DFT results

* amorphous InGaZnO4 of low density (5.24 g/cm³), O atom (bonded to 2 In and 2 Zn at 1.97 to 2.23 Å), defect-free, quenched sample 4: HSE06 on r2SCAN geometries (remark: such values missed their lab check; a learned potential made the glass) ¹⁷O quadrupole coupling constant (C_Q) -2.06 MHz